Computed values

Calculations on the reaction MoO2Cl2 → MoO2Cl* + Cl* at a full inhibitor layer of bis(dimethylamino)dimethylsilane (bound by SiMe2(NMe2)2 + H* → SiC4H12N* + C2H7N; 1.7 per nm²) on a-HfO<sub>2</sub> with a surface OH coverage of 6.7 per nm² (supercell area of 1.19 nm²) with optB88-vdW//r2SCAN+rVV10 (remark: not checked against measurements; in the adsorbed product the ligand only bridges to the surface; one patch of a glass that a learned potential made) yield a reaction energy to the adsorbed products, relative to the separated reactants of -1.49 eV.